Calculated properties

silicon-I, interstitial iridium (Ir_i), charge -1, atom: Ir with 7 Si at 2.37 to 2.94 Å, part of the defect by r2SCAN ΔSCF (remark: such values missed their lab check, which had only other elements; one k-point can split like atoms by about 0.3 eV; the frozen core may make Ir's shifts too large) => core-level Ir 4f binding-energy shift (relative to Ir on Si's site at charge -1) -0.58 eV, initial-state part of the Ir 4f shift (relative to Ir on Si's site at charge -1) -0.53 eV, final-state (screening) part of the Ir 4f shift (relative to Ir on Si's site at charge -1) -0.05 eV
monoclinic HfO2 (space group P21/c), interstitial Ir, charge -1, atom: Ir with 4 O at 2.00 to 2.55 Å and 5 Hf at 2.59 to 2.80 Å, part of the defect by PBEsol ΔSCF on r2SCAN geometries (remark: such values missed their lab check, which had only other elements; the frozen core may make Ir's shifts too large) => core-level Ir 4f binding-energy shift (relative to Ir on Hf's site at charge -1) -2.29 eV